First-principles data

Q: What does HSE06 give for InAl₂B₂As₅ (C2) (ordered Cm structure with 53% unlike-atom pairs)?
A: The cell volume per atom is 19.6 Å^3/atom.

Task: estimate the MS-PBEl result for Sn₂C₃ (Imma) (remark: doubtful: it includes the strain energy of another functional's geometry).
Answer: formation energy from the elements 0.99 eV atom⁻¹

Task: estimate the r2SCAN result for Pr₂Zr₂O₅S₂ (I4/mmm) (+3% (001) biaxial strain).
Answer: cell volume per atom 18.1 Å^3/atom

Q: What does LDA give for C₄H₄Cl₂ (P1̄) (remark: doubtful: it includes the strain energy of another functional's geometry)?
A: The formation energy from the elements is -0.06 eV atom⁻¹.